DFT results

OH-terminated α-cristobalite SiO2(101) with 4.9 OH nm⁻² as single silanols, reaction O-H* + SiHMe3 → O-SiMe3* + H2 (first ligand exchange), 1.63 nm² cell | transition-state theory on HSE06-D3(BJ)//r²SCAN+rVV10 (remark: r2SCAN+rVV10 missed its lab check on barriers) | log10 k for the surface reaction of the adsorbed reactant (k in s⁻¹, 300 °C): -2.6 | log10 k for the surface reaction of the adsorbed reactant (k in s⁻¹, 400 °C): -0.4
otherwise adsorbate-free GaN(10-10) surface, reaction NH3(g) + CH3* → NH2* + CH4(g) (exchange with a surface group; the molecule's H atom bonds to the surface group's C atom, and the rest of the molecule stays on the surface) at a surface Sc atom next to N, a neighbouring N bears H, 1.32 nm² cell | transition-state theory on RPBE//r²SCAN+rVV10 (remark: not checked against measurements) | log10 k (s⁻¹) for barrier crossing from the adsorbed state, 700 °C: 11.0 | log10 k (s⁻¹) for barrier crossing from the adsorbed state, 900 °C: 11.3 | log10 k (s⁻¹) for barrier crossing from the adsorbed state, 1100 °C: 11.5
β-Si3N4(0001) terminated with 6.0 NH2/nm² and 6.0 NH/nm², etch step (*N)2(*NH)SiF + HF(g) + iPrOH(g) → (*N)2SiF2···*NH2 + CH3(CH(CH3)(OH))(g) (HF adding across the Si-N back bond (to *NH), with iPrOH as the proton's relay), 1.50 nm² cell | transition-state theory on HSE06-D3(BJ)//r²SCAN+rVV10 (remark: r2SCAN+rVV10 missed its lab check on barriers; the products lie above the transition state) | log10 k (k in s⁻¹) at 25 °C, starting from the adsorbed state: -8.9 | log10 k (k in s⁻¹) at 250 °C, starting from the adsorbed state: 0.3 | log10 k (k in s⁻¹) at 600 °C, starting from the adsorbed state: 5.2
GaAs(110) surface terminated by one OH per top-layer Ga and one H per top-layer As, reaction O-H* + WF6 → O-WF5* + HF (first ligand exchange), 1.35 nm² cell | transition-state theory on rev-vdW-DF2//r²SCAN+rVV10 (remark: r2SCAN+rVV10 missed its lab check on barriers) | log10 k (s⁻¹) for barrier crossing from the adsorbed state, 300 °C: 6.1 | log10 k (s⁻¹) for barrier crossing from the adsorbed state, 400 °C: 7.2
otherwise adsorbate-free InSb(110) surface, reaction CH3* + H* → CH4(g) (recombinative desorption) at two top atoms that face each other across a trough (In-CH3 and Sb-H), 1.80 nm² cell | transition-state theory on rev-vdW-DF2//r²SCAN+rVV10 (remark: r2SCAN+rVV10 missed its lab check on barriers) | log10 of the rate coefficient for crossing the barrier, in s⁻¹, at 300 °C: 5.4 | log10 of the rate coefficient for crossing the barrier, in s⁻¹, at 400 °C: 6.4 | log10 of the rate coefficient for crossing the barrier, in s⁻¹, at 500 °C: 7.1
Ge(100)-(2×1) bearing one H and one SH per dimer, with the SH groups lined up along one side of the row, etch step (*Ge)2(*GeH)Ge(SH) + H2O(g) + H2O(g) → (*Ge)2(*GeH)Ge(OH) + H2O(g) + H2S(g) (H2O replacing SH, with a second H2O as the proton's relay), at a site where one Ge atom starts bonded to S at 2.26, Ge at 2.45, Ge at 2.46, Ge at 2.50 Å, 1.28 nm² cell | transition-state theory on ωB97M-V//r²SCAN+rVV10 (remark: r2SCAN+rVV10 missed its lab check on barriers) | log10 k (k in s⁻¹) at 25 °C, starting from the adsorbed state: -12.5 | log10 k (k in s⁻¹) at 250 °C, starting from the adsorbed state: -2.3 | log10 k (k in s⁻¹) at 600 °C, starting from the adsorbed state: 3.2
hydroxylated α-Al2O3(0001) with 15.3 bridging OH per nm², reaction O-H* + O-Al(NMe2)2* → (O)2Al(NMe2)* + HNMe2 (later ligand exchange; following O-H* + Al(NMe2)3 → O-Al(NMe2)2* + HNMe2; the grafted Al is bonded to one O and one OH of the surface), 1.37 nm² cell | transition-state theory on HSE06-D3(BJ)//r²SCAN+rVV10 (remark: r2SCAN+rVV10 missed its lab check on barriers; the products lie above the transition state) | log₁₀ k from the initial state at 100 °C, with k in s⁻¹: 8.2 | log₁₀ k from the initial state at 200 °C, with k in s⁻¹: 9.1 | log₁₀ k from the initial state at 300 °C, with k in s⁻¹: 9.7 | log₁₀ k from the initial state at 400 °C, with k in s⁻¹: 10.1
GaN (10-10) (clean surface, in-plane strain −1.5%), reaction NH3(g) → NH2* + H* (dissociative adsorption; NH2 goes to the Ga atom and H to the N atom) at two bonded surface atoms (bare Ga and bare N), 1.28 nm² cell | transition-state theory on ωB97M-V//r²SCAN+rVV10 (remark: r2SCAN+rVV10 missed its lab check on barriers) | log10 k (s⁻¹) for barrier crossing from the adsorbed state, 700 °C: 8.8 | log10 k (s⁻¹) for barrier crossing from the adsorbed state, 900 °C: 9.6 | log10 k (s⁻¹) for barrier crossing from the adsorbed state, 1100 °C: 10.2
hydroxylated hexagonal La2O3(0001), with 10.0 OH per nm², reaction O-H* + WF6 → O-WF5* + HF (first ligand exchange), 1.20 nm² cell | transition-state theory on ωB97M-V//r²SCAN+rVV10 (remark: r2SCAN+rVV10 missed its lab check on barriers; a higher saddle may lie on the way; a more strongly bound state lies off this path; other bonds change too) | log10 k (s⁻¹) for barrier crossing from the adsorbed state, 100 °C: -2.3 | log10 k (s⁻¹) for barrier crossing from the adsorbed state, 200 °C: 0.5 | log10 k (s⁻¹) for barrier crossing from the adsorbed state, 300 °C: 2.3 | log10 k (s⁻¹) for barrier crossing from the adsorbed state, 400 °C: 3.6
OH-saturated 4H-SiC(0001) surface, one OH per top Si, reaction O-H* + ZnEt2 → O-ZnEt* + C2H6 (first ligand exchange), 0.98 nm² cell | transition-state theory on HSE06-D3(BJ)//r²SCAN+rVV10 (remark: r2SCAN+rVV10 missed its lab check on barriers; on the hexagonally stacked one of this polytype's two terraces) | log10 k for the surface reaction of the adsorbed reactant (k in s⁻¹, 100 °C): 6.1 | log10 k for the surface reaction of the adsorbed reactant (k in s⁻¹, 200 °C): 7.4 | log10 k for the surface reaction of the adsorbed reactant (k in s⁻¹, 300 °C): 8.3 | log10 k for the surface reaction of the adsorbed reactant (k in s⁻¹, 400 °C): 8.8
amorphous InGaZnO4 with a surface OH density of 6.9 nm⁻², reaction O-H* + HfCp(NMe2)3 → O-Hf(C5H5)(NMe2)2* + HNMe2 (first ligand exchange), 1.16 nm² cell | transition-state theory on r²SCAN+rVV10 (remark: this method missed its lab check on barriers; a barrierless path may exist; a higher saddle may lie on the way; one patch of a glass that a learned potential made) | log10 k for the surface reaction of the adsorbed reactant (k in s⁻¹, 100 °C): -4.3 | log10 k for the surface reaction of the adsorbed reactant (k in s⁻¹, 200 °C): -1.0 | log10 k for the surface reaction of the adsorbed reactant (k in s⁻¹, 300 °C): 1.1 | log10 k for the surface reaction of the adsorbed reactant (k in s⁻¹, 400 °C): 2.5
clean (001) surface of silicon with 2×1 periodicity, reaction SiH2Cl2(g) → SiHCl2* + H* (dissociative adsorption) at the two atoms of one dimer (bare Si and bare Si), 2.36 nm² cell | transition-state theory on rev-vdW-DF2//r²SCAN+rVV10 (remark: r2SCAN+rVV10 missed its lab check on barriers) | log10 k (s⁻¹) for barrier crossing from the adsorbed state, 800 °C: 10.3 | log10 k (s⁻¹) for barrier crossing from the adsorbed state, 1000 °C: 10.5
otherwise clean GaSb(110), reaction In(CH3)2* → InCH3* + CH3* (decomposition of an adsorbed fragment; the group's CH3 moves to a surface Ga atom that is three or more bonds from its site, and its In atom bonds to a surface Ga atom that is bonded to its site) at two bonded surface atoms (Ga-CH3 and Sb-In(CH3)2), 1.58 nm² cell | transition-state theory on rev-vdW-DF2//r²SCAN+rVV10 (remark: r2SCAN+rVV10 missed its lab check on barriers; the surface rearranged as it relaxed) | log10 of the rate coefficient for crossing the barrier, in s⁻¹, at 400 °C: 6.8 | log10 of the rate coefficient for crossing the barrier, in s⁻¹, at 550 °C: 8.1 | log10 of the rate coefficient for crossing the barrier, in s⁻¹, at 700 °C: 9.0
hydroxylated bixbyite Y2O3(111), with 3.1 bridging OH per nm², reaction O-H* + O-Y(C5H5)2* → (O)2Y(C5H5)* + CpH (later ligand exchange; following O-H* + YCp3 → O-Y(C5H5)2* + CpH; the grafted Y is bonded to one O and one OH of the surface), 1.94 nm² cell | transition-state theory on rev-vdW-DF2//r²SCAN+rVV10 (remark: r2SCAN+rVV10 missed its lab check on barriers) | log10 of the rate coefficient for crossing the barrier, in s⁻¹, at 100 °C: -8.0 | log10 of the rate coefficient for crossing the barrier, in s⁻¹, at 200 °C: -3.6 | log10 of the rate coefficient for crossing the barrier, in s⁻¹, at 300 °C: -0.8 | log10 of the rate coefficient for crossing the barrier, in s⁻¹, at 400 °C: 1.2
Cl-covered Ru(10-10) (1.1 Cl atoms per nm² on the terrace), etch step *RuO3 + *Cl → RuO3Cl(g) (the Ru is an adatom, and takes Cl from the terrace), 0.92 nm² cell | transition-state theory on RPBE//r²SCAN+rVV10 (remark: not checked against measurements; its electronic state is in doubt; r2SCAN+rVV10's magnetism here may be an artefact; the products lie above the transition state; the saddle may be that of another motion) | log10 of the rate coefficient for barrier crossing in s⁻¹ at 25 °C: 4.3 | log10 of the rate coefficient for barrier crossing in s⁻¹ at 250 °C: 7.9 | log10 of the rate coefficient for barrier crossing in s⁻¹ at 600 °C: 9.8
Ti(0001) surface, no adsorbates or surface termination groups, reaction ZnEt2 → ZnEt* + Et* (dissociative adsorption), 1.19 nm² cell | transition-state theory on RPBE//r²SCAN+rVV10 (remark: r2SCAN+rVV10 missed its lab check on barriers; its electronic state is in doubt; may bind too weakly, as it quenches the slab's magnetism in r2SCAN+rVV10; r2SCAN+rVV10's magnetism here may be an artefact) | log10 k (s⁻¹) for barrier crossing from the adsorbed state, 100 °C: 5.4 | log10 k (s⁻¹) for barrier crossing from the adsorbed state, 200 °C: 7.2 | log10 k (s⁻¹) for barrier crossing from the adsorbed state, 300 °C: 8.4 | log10 k (s⁻¹) for barrier crossing from the adsorbed state, 400 °C: 9.3
unpassivated MgO(100) surface, ligand transfer O* + MoF6 → O-MoF5* + F*, which hands F to a top Mg atom (originally bonded to 5 O), 1.41 nm² cell | transition-state theory on HSE06-D3(BJ)//r²SCAN+rVV10 (remark: not checked against measurements; a higher saddle may lie on the way; a lower path may exist; the path was followed in a higher electronic state) | log10 k (k in s⁻¹) at 150 °C, starting from the adsorbed state: -4.9 | log10 k (k in s⁻¹) at 250 °C, starting from the adsorbed state: -1.2 | log10 k (k in s⁻¹) at 350 °C, starting from the adsorbed state: 1.3
bare wurtzite ZnO(10-10), reaction ZrCl4 → ZrCl3* + Cl* (dissociative adsorption), 1.34 nm² cell | transition-state theory on rev-vdW-DF2//r²SCAN+rVV10 (remark: r2SCAN+rVV10 missed its lab check on barriers) | log10 k for the surface reaction of the adsorbed reactant (k in s⁻¹, 100 °C): 8.0 | log10 k for the surface reaction of the adsorbed reactant (k in s⁻¹, 200 °C): 9.0 | log10 k for the surface reaction of the adsorbed reactant (k in s⁻¹, 300 °C): 9.7 | log10 k for the surface reaction of the adsorbed reactant (k in s⁻¹, 400 °C): 10.2
Rh(111) surface, no adsorbates or surface termination groups, reaction ZnEt* → Zn* + Et* (further dissociation; following ZnEt2 → ZnEt* + Et*; the grafted Zn is bonded to three Rh of the surface), 0.99 nm² cell | transition-state theory on rev-vdW-DF2//r²SCAN+rVV10 (remark: not checked against measurements; its electronic state is in doubt; r2SCAN+rVV10's magnetism here may be an artefact) | log10 of the rate coefficient for crossing the barrier, in s⁻¹, at 100 °C: 6.9 | log10 of the rate coefficient for crossing the barrier, in s⁻¹, at 200 °C: 7.9 | log10 of the rate coefficient for crossing the barrier, in s⁻¹, at 300 °C: 8.5 | log10 of the rate coefficient for crossing the barrier, in s⁻¹, at 400 °C: 8.9
hydroxylated β-Ga2O3(010) with 5.8 terminal and 5.8 bridging OH/nm², reaction O-H* + Ta(NMe2)5 → O-Ta(NMe2)4* + HNMe2 (first ligand exchange), 1.37 nm² cell | transition-state theory on ωB97M-V//r²SCAN+rVV10 (remark: r2SCAN+rVV10 missed its lab check on barriers) | log10 k (s⁻¹) for barrier crossing from the adsorbed state, 100 °C: 6.6 | log10 k (s⁻¹) for barrier crossing from the adsorbed state, 200 °C: 7.7 | log10 k (s⁻¹) for barrier crossing from the adsorbed state, 300 °C: 8.5 | log10 k (s⁻¹) for barrier crossing from the adsorbed state, 400 °C: 9.0
bare anatase TiO2(101), reaction MeOH → OMe* + H* (dissociative adsorption), 1.16 nm² cell | transition-state theory on r²SCAN+rVV10 (remark: this method missed its lab check on barriers) | log10 k for the surface reaction of the adsorbed reactant (k in s⁻¹, 100 °C): 5.9 | log10 k for the surface reaction of the adsorbed reactant (k in s⁻¹, 200 °C): 7.3 | log10 k for the surface reaction of the adsorbed reactant (k in s⁻¹, 300 °C): 8.3 | log10 k for the surface reaction of the adsorbed reactant (k in s⁻¹, 400 °C): 8.9
unpassivated InP(110) surface, etch step *InCl2 + Cl2(g) → *InCl2-Cl + Cl (on 1 P), where Cl is shared with In (Cl2 splitting its Cl-Cl bond; once the site has reacted with 2 Cl2), 1.47 nm² cell | transition-state theory on ωB97M-V//r²SCAN+rVV10 (remark: not checked against measurements; a barrierless path may exist; a higher saddle may lie on the way; a lower path may exist; the reference surface relaxed to a lower form; the saddle covers only a later part of the step) | log₁₀ k at 25 °C (k in s⁻¹, from the initial state): -4.0 | log₁₀ k at 250 °C (k in s⁻¹, from the initial state): 3.0 | log₁₀ k at 600 °C (k in s⁻¹, from the initial state): 6.8
clean Si(001)-2×1 apart from a top layer of Ge, reaction C3H7* → H* + C3H6(g) (β-hydride elimination; the group's β H atom goes to a surface Ge atom that is two bonds from its site) at the two atoms of one dimer (Ge-C3H7 and Ge-H), 2.36 nm² cell | transition-state theory on rev-vdW-DF2//r²SCAN+rVV10 (remark: not checked against measurements; a spin crossing wasn't calculated; a state with two lone dangling bonds may have a lower, spin-polarized form; the products lie above the transition state) | log_10 of the elementary rate constant k in s⁻¹ for passage over the barrier at T = 400 °C: 2.6 | log_10 of the elementary rate constant k in s⁻¹ for passage over the barrier at T = 600 °C: 5.0 | log_10 of the elementary rate constant k in s⁻¹ for passage over the barrier at T = 800 °C: 6.5 | log_10 of the elementary rate constant k in s⁻¹ for passage over the barrier at T = 1000 °C: 7.5
otherwise clean InAs(001)-β2(2×4), reaction CH3* + H* → CH4(g) (recombinative desorption) at a threefold atom at the trench's edge and the dimer atom that it bears (In-CH3 and As-H), 2.96 nm² cell | transition-state theory on r²SCAN+rVV10 (remark: this method missed its lab check on barriers; a higher saddle may lie on the way) | log10 of the rate coefficient for crossing the barrier, in s⁻¹, at 400 °C: 1.4 | log10 of the rate coefficient for crossing the barrier, in s⁻¹, at 550 °C: 3.6 | log10 of the rate coefficient for crossing the barrier, in s⁻¹, at 700 °C: 5.0